Calculated properties

According to ωB97M-V//r2SCAN+rVV10, the reaction O-H* + Ru(tmm)(CO)3 → O-Ru(CO)3(tmm·H)* (Ru(tmm)(CO)3 = tricarbonyl(trimethylenemethane)ruthenium) at a full inhibitor layer of 2,2,6,6-tetramethyl-3,5-heptanedione (enol) (bound by Hthd + OH* → C11H19O2* + H2O; 1.4 per nm²) on amorphous SiO2 with 4.1 OH per nm² (1.45 nm² cell) (remark: not checked against measurements; an unconfirmed saddle; one patch of a glass that a learned potential made; the reference layer relaxed to a lower form; the slab has a lower form) has a transition-state energy relative to the separated reactants of 1.36 eV, an energy barrier with respect to the adsorbed state of 1.96 eV and an increase in TS energy caused by the inhibitor, relative to the uninhibited surface, each at its best site of 1.23 eV.